{"compound": "Hf0.5Zr0.5O2 (polar orthorhombic Pca2₁) doped with Sr on 3.12% of the cation sublattice and charge-balanced by vacancies on 1.56% of O sites", "system": "(001) layer strained biaxially by 0%, random alloy modelled by a single Zr16Hf15SrO63 SQS, no domain walls, long axis as 1 and polarization direction as 3, fluorite taken as the nonpolar reference", "method": "LDA", "remark": "not checked against measurements", "substrate-clamped piezoelectric constant d33,f in the out-of-plane direction [pm/V]": -4.33}
{"compound": "Hf0.5Zr0.5O2 (polar orthorhombic Pca2₁) doped with Mg on 3.12% of the cation sublattice and charge-balanced by vacancies on 1.56% of O sites", "system": "(111) layer strained biaxially by +3%, random alloy modelled by a single Zr16Hf15MgO63 SQS, no domain walls, long axis as 1 and polarization direction as 3, fluorite taken as the nonpolar reference", "method": "PBEsol", "remark": "not checked against measurements", "substrate-clamped piezoelectric constant d33,f in the out-of-plane direction [pm/V]": 5.06}
{"compound": "wurtzite Al0.75Sc0.25N doped with 8.33% Ga on the cation sites", "system": "(0001)-oriented film at -3% biaxial strain, single Al32Sc12Ga4N48 special quasirandom structure, monodomain", "method": "LDA", "remark": "the same calculation in r2SCAN+rVV10 missed its lab check", "substrate-clamped piezoelectric constant d33,f in the out-of-plane direction [pm/V]": 4.33}
{"compound": "wurtzite AlN with Mg on 16.7% of the cation sites and Zr on 16.7% of the cation sites", "system": "(0001) film at +3% biaxial strain, one quasi-random Al32Mg8Zr8N48 cell, single domain", "method": "PBEsol", "remark": "the same calculation in r2SCAN+rVV10 missed its lab check", "substrate-clamped piezoelectric constant d33,f in the out-of-plane direction [pm/V]": 27.58}
{"compound": "Y/V co-substituted Pca2₁ ZrO2 (Y on 9.38% of cation sites, V on 9.38% of cation sites)", "system": "unstressed, one Zr26Y3V3O64 special quasi-random structure, single-domain, long axis labelled 1, positive 3 along the polarization relative to the fluorite parent phase", "method": "LDA", "remark": "not checked against measurements; functionals disagree widely", "thin-film piezoelectric coefficient d33,f along c, substrate-clamped [pm/V]": -2.83}
{"compound": "Pca2₁ Hf0.5Zr0.5O2 with 6.25% Ce on the cation sites", "system": "(111) layer strained biaxially by -2%, random alloy modelled by a single Hf15Zr15Ce2O64 SQS, no domain walls, long axis as 1 and polarization direction as 3, fluorite taken as the nonpolar reference", "method": "r2SCAN", "remark": "not checked against measurements", "substrate-clamped piezoelectric constant d33,f in the out-of-plane direction [pm/V]": -4.18}
{"compound": "polar orthorhombic (Pca21) ZrO2 with Gd on 6.25% of the cation sites and compensating vacancies on 1.56% of the O sites", "system": "(001) film at +3% biaxial strain, one quasi-random Zr30Gd2O63 cell, single domain, axis 1 the long one and 3 along the polarization as counted from fluorite", "method": "r2SCAN", "remark": "not checked against measurements", "substrate-clamped piezoelectric constant d33,f in the out-of-plane direction [pm/V]": -7.20}
{"compound": "wurtzite GaN with La on 33.3% of the cation sites", "system": "(0001) film at 0% biaxial strain, one quasi-random Ga32La16N48 cell, single domain", "method": "LDA", "remark": "the same calculation in r2SCAN+rVV10 missed its lab check", "substrate-clamped piezoelectric constant d33,f in the out-of-plane direction [pm/V]": 5.37}
{"compound": "Pca2₁ Hf0.5Zr0.5O2 with 6.25% Sn on the cation sites", "system": "(111) layer strained biaxially by 0%, random alloy modelled by a single Hf15Zr15Sn2O64 SQS, no domain walls, long axis as 1 and polarization direction as 3, fluorite taken as the nonpolar reference", "method": "r2SCAN+rVV10", "remark": "not checked against measurements", "substrate-clamped piezoelectric constant d33,f in the out-of-plane direction [pm/V]": -2.54}
{"compound": "La/Ta co-substituted Pca2₁ Hf0.5Zr0.5O2 (La on 12.5% of cation sites, Ta on 12.5% of cation sites)", "system": "unstressed, one Hf12Zr12La4Ta4O64 special quasi-random structure, single-domain, long axis labelled 1, positive 3 along the polarization relative to the fluorite parent phase", "method": "PBEsol", "remark": "not checked against measurements; the polar phase is strongly distorted", "thin-film piezoelectric coefficient d33,f along c, substrate-clamped [pm/V]": -11.63}
{"compound": "wurtzite-structure GaN containing 8.33 at.% calcium and 8.33 at.% zirconium relative to total cations", "system": "(0001)-oriented film at -2% biaxial strain, single Ga40Ca4Zr4N48 special quasirandom structure, monodomain", "method": "LDA", "remark": "the same calculation in r2SCAN+rVV10 missed its lab check", "substrate-clamped piezoelectric constant d33,f in the out-of-plane direction [pm/V]": 2.37}
{"compound": "wurtzite-structure AlN containing 16.7 at.% calcium and 16.7 at.% silicon relative to total cations", "system": "(0001)-oriented film at +3% biaxial strain, single Al32Ca8Si8N48 special quasirandom structure, monodomain", "method": "PBEsol", "remark": "the same calculation in r2SCAN+rVV10 missed its lab check", "substrate-clamped piezoelectric constant d33,f in the out-of-plane direction [pm/V]": 8.20}
{"compound": "polar orthorhombic (Pca21) Hf0.5Zr0.5O2 with Al on 6.25% of the cation sites and compensating vacancies on 1.56% of the O sites", "system": "(111) film at 0% biaxial strain, one quasi-random Hf15Zr15Al2O63 cell, single domain, axis 1 the long one and 3 along the polarization as counted from fluorite", "method": "PBEsol", "remark": "not checked against measurements", "substrate-clamped piezoelectric constant d33,f in the out-of-plane direction [pm/V]": -3.98}
{"compound": "wurtzite-structure GaN containing 16.7 at.% zinc and 16.7 at.% silicon relative to total cations", "system": "(0001)-oriented film at -2% biaxial strain, single Ga32Zn8Si8N48 special quasirandom structure, monodomain", "method": "LDA", "remark": "the same calculation in r2SCAN+rVV10 missed its lab check", "substrate-clamped piezoelectric constant d33,f in the out-of-plane direction [pm/V]": 1.28}
{"compound": "polar orthorhombic (Pca21) Hf0.5Zr0.5O2 with Ba on 3.12% of the cation sites and compensating vacancies on 1.56% of the O sites", "system": "(111) film at +1% biaxial strain, one quasi-random Zr16Hf15BaO63 cell, single domain, axis 1 the long one and 3 along the polarization as counted from fluorite", "method": "LDA", "remark": "not checked against measurements", "substrate-clamped piezoelectric constant d33,f in the out-of-plane direction [pm/V]": -1.69}
{"compound": "polar orthorhombic (Pca21) Hf0.5Zr0.5O2 with Sc on 6.25% of the cation sites and compensating vacancies on 1.56% of the O sites", "system": "(111) film at -1% biaxial strain, one quasi-random Hf15Zr15Sc2O63 cell, single domain, axis 1 the long one and 3 along the polarization as counted from fluorite", "method": "r2SCAN+rVV10", "remark": "not checked against measurements", "substrate-clamped piezoelectric constant d33,f in the out-of-plane direction [pm/V]": -2.08}
{"compound": "HfO2 (polar orthorhombic Pca2₁) doped with Nd on 6.25% of the cation sublattice and charge-balanced by vacancies on 1.56% of O sites", "system": "(111) layer strained biaxially by +2%, random alloy modelled by a single Hf30Nd2O63 SQS, no domain walls, long axis as 1 and polarization direction as 3, fluorite taken as the nonpolar reference", "method": "r2SCAN", "remark": "not checked against measurements", "substrate-clamped piezoelectric constant d33,f in the out-of-plane direction [pm/V]": -1.54}
{"compound": "ZrO2 (polar orthorhombic Pca2₁) doped with Y on 6.25% of the cation sublattice and charge-balanced by vacancies on 1.56% of O sites", "system": "(001) layer strained biaxially by -2%, random alloy modelled by a single Zr30Y2O63 SQS, no domain walls, long axis as 1 and polarization direction as 3, fluorite taken as the nonpolar reference", "method": "r2SCAN", "remark": "not checked against measurements; functionals disagree widely", "substrate-clamped piezoelectric constant d33,f in the out-of-plane direction [pm/V]": -1.70}
{"compound": "wurtzite GaN doped with 8.33% Sc on the cation sites", "system": "(0001)-oriented film at +1% biaxial strain, single Ga44Sc4N48 special quasirandom structure, monodomain", "method": "PBEsol", "remark": "the same calculation in r2SCAN+rVV10 missed its lab check", "substrate-clamped piezoelectric constant d33,f in the out-of-plane direction [pm/V]": 3.56}
{"compound": "Hf0.5Zr0.5O2 (polar orthorhombic Pca2₁) doped with Gd on 6.25% of the cation sublattice and charge-balanced by vacancies on 1.56% of O sites", "system": "(001) layer strained biaxially by -1%, random alloy modelled by a single Hf15Zr15Gd2O63 SQS, no domain walls, long axis as 1 and polarization direction as 3, fluorite taken as the nonpolar reference", "method": "r2SCAN", "remark": "not checked against measurements", "substrate-clamped piezoelectric constant d33,f in the out-of-plane direction [pm/V]": -2.76}
{"compound": "wurtzite-structure GaN containing 8.33 at.% zinc and 8.33 at.% titanium relative to total cations", "system": "(0001)-oriented film at +2% biaxial strain, single Ga40Zn4Ti4N48 special quasirandom structure, monodomain", "method": "LDA", "remark": "the same calculation in r2SCAN+rVV10 missed its lab check", "substrate-clamped piezoelectric constant d33,f in the out-of-plane direction [pm/V]": 4.05}
{"compound": "polar orthorhombic (Pca21) HfO2 with Y on 12.5% of the cation sites and compensating vacancies on 3.12% of the O sites", "system": "(111) film at +2% biaxial strain, one quasi-random Hf28Y4O62 cell, single domain, axis 1 the long one and 3 along the polarization as counted from fluorite", "method": "r2SCAN", "remark": "not checked against measurements; functionals disagree widely", "substrate-clamped piezoelectric constant d33,f in the out-of-plane direction [pm/V]": 6.56}
{"compound": "ZrO2 (polar orthorhombic Pca2₁) doped with Sr on 3.12% of the cation sublattice and charge-balanced by vacancies on 1.56% of O sites", "system": "(001) layer strained biaxially by +1%, random alloy modelled by a single Zr31SrO63 SQS, no domain walls, long axis as 1 and polarization direction as 3, fluorite taken as the nonpolar reference", "method": "r2SCAN", "remark": "not checked against measurements", "substrate-clamped piezoelectric constant d33,f in the out-of-plane direction [pm/V]": -4.95}
{"compound": "wurtzite AlN with B on 8.33% of the cation sites", "system": "(0001) film at 0% biaxial strain, one quasi-random Al44B4N48 cell, single domain", "method": "r2SCAN+rVV10", "remark": "this method missed its lab check", "substrate-clamped piezoelectric constant d33,f in the out-of-plane direction [pm/V]": 3.51}